First-principles data

| formula | space group | system | theory | result | experiment |
|---|---|---|---|---|---|
| MgPb2TeO6 | Fm-3m | +1.5% biaxial strain in the (001) plane, other dimensions held | r2SCAN meta-GGA | lowest zone-centre optic mode frequency (negative when imaginary) -112.0 cm-1 | - |
| HfNbC<sub>2</sub> | P4/mmm | - | r2SCAN meta-GGA | lowest zone-centre optic mode frequency (negative when imaginary) 187.4 cm-1 | - |
| Zn2InGaAl2O8 | Pm | - | MACE-MPA-0 (machine-learned potential) | lowest zone-centre optic mode frequency (negative when imaginary) 90.89 cm-1 | - |
| Zn<sub>4</sub>Te<sub>3</sub>S | P-43m | -2.4% biaxial strain in the (001) plane | DFT (PBEsol) | lowest zone-centre optic mode frequency (negative when imaginary) 54.46 cm-1 | - |
| ScCu<sub>2</sub> | I4/mmm | - | PET-OMAD-S (machine-learned potential) | lowest zone-centre optic mode frequency (negative when imaginary) 163.3 cm-1 | - |
| MnFeCoNi | P4mm | - | DFT (PBEsol) | lowest zone-centre optic mode frequency (negative when imaginary) 165.3 cm-1 | - |
| RbN<sub>2</sub> | I4/mmm | on the lattice of CsN2 | DFT (PBE) | lowest zone-centre optic mode frequency (negative when imaginary) 93.26 cm-1 | - |
| AlBN2 | P-4m2 | +2% biaxial strain in the (100) plane | DFT (PBE) | lowest zone-centre optic mode frequency (negative when imaginary) 412.6 cm-1; mean electronic dielectric constant ε<sub>∞</sub> 4.905; directionally averaged long-wavelength refractive index 2.215 | - |
| TiSi<sub>2</sub>C<sub>3</sub> | I-4m2 | - | PET-OMat-S (machine-learned potential) | lowest zone-centre optic mode frequency (negative when imaginary) 198.0 cm-1 | - |
| Mg<sub>2</sub>ZnCl<sub>6</sub> | C2/m | +2% biaxial strain in the (001) plane, other dimensions held | PBE+D3(BJ) | lowest zone-centre optic mode frequency (negative when imaginary) 84.09 cm-1; mean electronic dielectric constant ε<sub>∞</sub> 3.037; directionally averaged long-wavelength refractive index 1.743 | - |
| Pb<sub>6</sub>SeTe<sub>5</sub> | P2/m | - | GFN1-xTB (tight binding) | lowest zone-centre optic mode frequency (negative when imaginary) -36.20 cm-1 | - |
| cubic strontium titanium oxide | - | at 16 GPa | DFT (PBEsol) | lowest zone-centre optic mode frequency (negative when imaginary) 130.3 cm-1; mean electronic dielectric constant ε<sub>∞</sub> 6.198; directionally averaged long-wavelength refractive index 2.490; double refraction (n<sub>e</sub> − n<sub>o</sub>) 0.000 | SrTiO3 (Pm-3m) at ambient pressure: electronic permittivity 6.1 (refractive index squared); SrTiO3 (cubic, Pm-3m) at ambient pressure: refractive index 2.409 (at 589 nm, synthetic); SrTiO3 (phase not stated) at ambient pressure: size of the birefringence 0.001 (single crystal, 99% 18O-substituted, ferroelectric, approximate low-temperature maximum, zero field, rotating analyzer) |